Simulation summary

## RhFeZnO₄ (Imma, no. 74), start: r²SCAN
DFT (r2SCAN) results
r2SCAN mean-field band gap underlying one-shot GW: 0.63 eV

## inverse trirutile Cr₂TeO₆, start: r²SCAN
DFT (r2SCAN) results
r2SCAN mean-field band gap underlying one-shot GW: 1.73 eV

## NiTeO₄ (P2₁/c, no. 14), start: r²SCAN
DFT (r2SCAN) results
r2SCAN mean-field band gap underlying one-shot GW: 1.08 eV

## LiLa2FeO6 (R-3), start: r²SCAN
DFT (r2SCAN) results
r2SCAN mean-field band gap underlying one-shot GW: 1.46 eV

## Ni₄SrO₈ (R3̄m, no. 166), start: r²SCAN
DFT (r2SCAN) results
r2SCAN mean-field band gap underlying one-shot GW: 0.29 eV

## inverse trirutile WCr₂O₆, start: r²SCAN
DFT (r2SCAN) results
r2SCAN mean-field band gap underlying one-shot GW: 1.19 eV

## TaTiFeO₆ (P4₂nm, no. 102), start: r²SCAN
DFT (r2SCAN) results
r2SCAN mean-field band gap underlying one-shot GW: 1.84 eV

## TiNi₄GeO₈ (F4̄3m, no. 216), start: r²SCAN
DFT (r2SCAN) results
r2SCAN mean-field band gap underlying one-shot GW: 2.36 eV

## Fe2TiO5 (Cmcm), start: r²SCAN
DFT (r2SCAN) results
r2SCAN mean-field band gap underlying one-shot GW: 1.70 eV

## CuSr₂F₆ (Cmce, no. 64), start: r²SCAN
DFT (r2SCAN) results
r2SCAN mean-field band gap underlying one-shot GW: 2.55 eV

## TiV2O4 (Fd-3m), start: r²SCAN
DFT (r2SCAN) results
r2SCAN mean-field band gap underlying one-shot GW: 0.87 eV